Simulation summary

According to BLYP, In2PdClBr3 in Amm2 has a volume of 38.0 Å³ per atom.
According to r2SCAN, V2MoO8 in Cmm2 (+2% uniaxial strain along [001], other dimensions held) has an energy relative to the unstrained cell of 0.688 meV/atom and a uniaxial stress, positive in tension of 0.786 GPa.